First-principles data

Within DFT-r2SCAN, an O atom (bonded to 2 In and 1 Ga; 2.50 Å from the defect) at an O vacancy holding two H (charge +2; as one H on metal and a hydroxyl; the missing O was bonded to 2 In and 2 Ga; nearest metals Ga at 1.8 Å, In at 2.0 Å, Ga at 2.4 Å, In at 2.6 Å and In at 3.7 Å) in a-InGaZnO4 (cooling rate 270 K/ps) (remark: such values missed their lab check; a learned potential made the glass) is found to have a quadrupole coupling C_Q of ¹⁷O of 5.80 MHz and a field-gradient asymmetry η of 0.43.